Calculated properties

Formula; System; Method; Remark; Band composition (share of the assigned motion) [%]
α-cristobalite SiO2(101) surface with 4.9 single silanol groups per nm²; "band of the symmetric Si-Cl stretch of Cl bonded to Si (mixed with the motion of the slab's own bonds; skeletal bend at Si bonded to three Cl and O; one mode per cell) at the reacting site after the step O-H* + Si(nPr)Cl3 → O-SiCl3* + C3H8, 1.6 nm² cell"; r²SCAN+rVV10; "the product may have lower forms; less sure, as it couples to atoms that were held"; 60
otherwise H-terminated Si(001)-2×1; "band of the antisymmetric deformation of SiH3 bonded to Si (mixed with the antisymmetric deformation of SiH3 bonded to Ge; 2 modes per cell) at the reacting site after the step Si2H6(g) → SiH3* + SiH3* (at neighbouring atoms of two dimers in one row (bare Si and bare Ge)), 2.4 nm² cell"; r²SCAN+rVV10; the product may have lower forms; 74
(0001) face of beta-Si3N4 carrying 6.0 NH2 sites and 6.0 NH sites per nm²; "band of the rock of NH2 bonded to Si (mixed with the bend of NH bonded to two Si; 7 modes per cell) at the reacting site before the step N-MoF5* + NH3 → N-MoF4(NH2)* + HF (earlier: MoF6 binds at N-H and loses F as HF; one surface proton had also moved), 1.5 nm² cell"; r²SCAN+rVV10; less sure, as it couples to atoms that were held; 73